First-principles data

According to rev-vdW-DF2, PF3 adsorbed on the Rh(111) surface has a change in zero-point energy upon adsorption of 0.05 eV, a net Bader charge of the adsorbate of 0.08 e, a work-function difference between the surface with and without the adsorbate, one adsorbate per 1.01 nm² of 0.09 eV and a largest harmonic frequency of the adsorbed species of 822 cm⁻¹. At the BEEF-vdW on rev-vdW-DF2 geometries level, an ordered monolayer of the silanetriol C11H26O3Si (O-H* + R-Si(OH)3 → O-Si(OH)2R* + H2O, R = undecyl) on α-quartz SiO2(0001) with a surface concentration of geminal silanols of 9.7 × 10¹⁴ cm⁻² (Γ = 4.87 molecules nm⁻², 1/cell) (remark: not checked against measurements; the silanes aren't cross-linked; includes a rearrangement of the surface) shows a grafting energy per molecule from the vapour onto the ungrafted surface (favourable when negative) of -0.64 eV. According to r2SCAN, a Sb dopant on a Se site in zinc blende ZnSe in F-43m, No. 216 (remark: this charge state isn't settled) has a QTAIM charge of the Sb atom with the defect in the +1 charge state of -0.18 e. At the DD-PBE0 on HSE06 geometries level, a N dopant on an O site in InGaZnO4 in P2/m, No. 10 (Ga and Zn ordered in rows, charge +1, spin 1, on the O site with 2 Ga and 2 Zn at a mean 1.99 Å, about Cs symmetry, nucleus: Zn with 3 O at 1.95 to 1.97 Å and 1 N at 2.04 Å, 2.04 Å from the atom with the most spin, mean of 2 alike) (remark: this charge is never the stable one) shows an eQV_zz/h (⁶⁷Zn) of 22.4 MHz and an atomic spin population (Voronoi partitioning) of 0.050 electrons. According to PBEsol (partly with r2SCAN force constants) + T-matrix, Cd on Ge's site in diamond-cubic Ge in Fd-3m (charge -2) (remark: not checked against measurements; the host's gap nearly or wholly closes in this functional; sensitive to a small gap between the defect's levels) has a resonance frequency for phonon scattering of 1.5 THz. According to harmonic transition-state theory on r2SCAN+rVV10//rev-vdW-DF2, the reaction C2H6* → 2 CH3* on Al-terminated θ-CuAl2(001) (remark: the same calculation in rev-vdW-DF2 missed its lab check on barriers) has a log10 of the forward rate constant in s⁻¹ at 200 °C of -17.9, a log10 of the forward rate constant in s⁻¹ at 300 °C of -12.7, a log10 of the forward rate constant in s⁻¹ at 400 °C of -9.0, a log10 of the backward rate constant in site⁻¹ s⁻¹ at 300 °C and unit coverages of -14.4 and a log10 of the reaction probability per gas-surface collision at 300 °C of -24.7. According to r2SCAN with semicore states, an O atom (bonded to 3 In at 2.04 to 2.09 Å) in amorphous In-Ga-Zn-O (In:Ga:Zn = 2:1:1) (quenched, defect-free, sample ID 3) (remark: such values missed their lab check; a learned potential made the glass) has a ¹⁷O C_Q of 6.00 MHz. According to PBEsol on HSE06 geometries, an O vacancy defect in sinoite (Si2N2O) (charge +1, spin 1/2, about Cs symmetry, nucleus: N with 3 Si at 1.70 to 1.75 Å, 1.7 Å from the atom with the most spin, mean of 2 alike) (remark: this charge is never the stable one) has a ¹⁴N isotropic hyperfine coupling constant of 16.1 MHz, a nitrogen-14 anisotropic hyperfine parameter (A∥ − a)/2 of 2.59 MHz, a ¹⁴N quadrupole coupling constant e²qQ/h of -2.12 MHz and an atomic spin population (Voronoi partitioning) of 0.053 electrons.